* ScAlB2N4 [Pm]: MACE-MPA-0 (machine-learned potential) (remark: doubtful: the cell and its end members may not have kept one structure) energy of mixing ΔE_mix (reference states: AlBN2 and ScBN2, both in space group Pmc21) 47.10 meV atom⁻¹